Computed values

We ran rev-vdW-DF2 on CrAlO₂Cl₂ in Pmm2 and found that its lattice parameter a is 3.160 Å, its length of lattice vector b is 3.770 Å and its lattice parameter c is 7.746 Å.
When the (112̄0) Ga₃Al₂P₂As₃ surface in R3m (film 8.0 angstroms in thickness) is calculated with PBE+D3 (remark: doubtful: it includes the strain energy of another functional's geometry), the surface energy γ is 0.86 J/m².
We ran DFT-PBEsol on a neutral Al vacancy (V_Al) in TiNbAlC in P3̄m1 (32-atom cell, chemical potentials of the pure elements) (remark: doubtful: it includes the strain energy of another functional's geometry) and found that its formation enthalpy is 3.33 eV.
We ran rev-vdW-DF2 on Mn substituting for Li in LiOH in P4/nmm (1 in 16) and found that its computed maximum gap around the Fermi energy is 1.206 eV and its computed energy gap between occupied and unoccupied states is 0.258 eV.
When Sn2PbSi2Ge5 in C2 is calculated with WC, the D(E) averaged from about 0.4 eV below to about 0.4 eV above EF is 0.052 states/eV per atom.
We ran DFT-PBEsol on Mg₃Zn₃Al₄N₈ in C2 and found that its effective mass of electrons is 0.22 m₀.
Experimentally, bulk Sn (I41/amd) has a band gap of 0 eV (a metal, no gap). When the (001) β-Sn surface in I4₁/amd (film 12.1 angstroms in thickness) is calculated with DFT-PBE, the computed band gap is 0.00 eV.
When a sheet of In2TeSe in P63mc (2 layers) is calculated with DFT (LDA), the directionally averaged hole effective mass (harmonic mean) is 1.929 m₀.
We ran HSE06+D3(BJ) on Cd2SSe in P3m1 and found that its computed band gap is 1.67 eV.
We ran optB88-vdW on the (11-20) surface of TiTaC in P3m1 (10.7 Å film) and found that its computed band gap is 0.00 eV.
When NbTiO₄ in I4̄m2 is calculated with DFT-PBEsol, the D(E) averaged from about 0.2 eV below to about 0.2 eV above EF is 0.583 states/eV per atom, the spin polarisation in the vicinity of the Fermi level is 52.23 % and the largest single-site spin moment (m_max) is 0.290 Bohr magnetons.
We ran DFT (r2SCAN) on the (110) TiVCN surface in P4/mmm (film 4.1 angstroms in thickness) and found that its average nearest-neighbor distance ⟨dNN⟩ is 2.001 Å, its separation of the film's two opposite outermost atomic planes is 2.231 Å and its shortest interatomic distance is 1.987 Å.